orthorhombic Tl<sub>2</sub>PdTe<sub>2</sub> (thallium palladium telluride) (space group Pbam) by r2SCAN+rVV10 → total magnetic moment per atom 0.00 μB/atom
Fr4SrCdTe4 (space group I222, No. 23) by HSE06 hybrid DFT → theoretical bandgap 2.48 eV
monoclinic FeScTaO<sub>5</sub> (iron scandium tantalum oxide) (space group P2<sub>1</sub>/c) by r2SCAN+U → heat of formation -3.03 eV per atom
IrAsS3 (space group Cc) by r2SCAN+rVV10 → atomic volume 19.9 Å3/atom
triclinic Sn<sub>3</sub>Pb<sub>5</sub>TiRb<sub>2</sub>Cs<sub>10</sub>S<sub>4</sub> (space group P1) by HSE06 hybrid DFT → theoretical smallest direct band-gap energy E<sub>g</sub>,dir 1.28 eV
tetragonal NiPdGe (nickel palladium germanide) (space group P4/nmm) by r2SCAN meta-GGA → atomic volume 13.5 Å3/atom
monoclinic Mg-Ni-Al compound MgNiAl<sub>5</sub> (space group P2/m) by r2SCAN meta-GGA → atomic volume 16.3 Å3/atom
orthorhombic La<sub>2</sub>HfO<sub>4</sub> (lanthanum hafnium oxide) (space group Pmm2) by r2SCAN meta-GGA → atomic volume 17.7 Å3/atom